First-principles data

As2 Ga5 N2 P1 in Cm | PBE | calculated band gap: 0.00 eV
ordered Ba₀.₅Ca₀.₅F₂ in R3̄m, (112̄0) face, d_slab = 8.4 Å | PW91 (remark: doubtful) | calculated band gap: 6.19 eV
Hf1 Pt1 Se4 in P3̄m1, neutral antisite hafnium on the platinum sublattice (Hf_Pt), 24-atom supercell, referenced to the pure elements | rev-vdW-DF2 | defect formation energy: -2.09 eV
O12 Sn1 Sr4 Zr3 in P4/m | LDA (remark: doubtful: it includes the strain energy of another functional's geometry) | energy of formation: -3.44 eV/atom
Mn3 Sn1 in P6₃/mmc, (0001) face, d_slab = 8.6 Å | PBE | density of states within about 0.2 eV of the Fermi level: 1.071 states/eV per atom | spin polarisation near the Fermi level: -10.68 % | largest spin moment on one atom: 2.955 μB
Al3 Cu2 in C2/m, (010) face, d_slab = 13.1 Å | PBE+D3(BJ) | calculated band gap: 0.00 eV
As1 In1, neutral indium vacancy (V_In), supercell size: 32 atoms | LDA | mean outward shift of the defect site's first shell of neighbours: -0.420 Å | largest shift of a host atom: 0.420 Å
Ge1 Si1 Sn1 in C2/m | PBE (remark: doubtful: the gap is so narrow that the bands may be crossed or inverted) | calculated band gap: 0.11 eV